First-principles data

tetragonal ordered SrMg0.5Zn0.5 (space group P4/mmm), shear strain of +1.12% between the [100] and [001] directions | r2SCAN | mean distance to the nearest neighbour: 3.423 Å | shortest distance from Sr to its first shell of neighbours: 3.353 Å | longest distance from Sr to its first shell of neighbours: 3.937 Å